Calculated properties

r2SCAN gives an O atom (bonded to 2 In, 1 Ga and 1 Zn; to 1 In, 1 Ga and 1 Zn without the defect; 3.63 Å from the defect) at an O vacancy (charge +2; the missing O was bonded to 1 In and 3 Zn; nearest metals Zn at 2.0 Å, In at 2.2 Å, Zn at 2.4 Å, Zn at 2.7 Å and Zn at 3.3 Å) in amorphous InGaZnO₄ (remark: not checked against measurements; a learned potential made the glass; includes a lasting rearrangement of the glass; without the cell's charged background, about 0.2 eV higher per unit of positive charge; with the core hole its sign may differ) an initial-state O 1s core-level binding energy shift relative to the O average in the defect-free film of 0.26 eV and an initial-state O 1s core-level shift (CLS) from the same atom's binding energy in the pristine structure of 0.20 eV.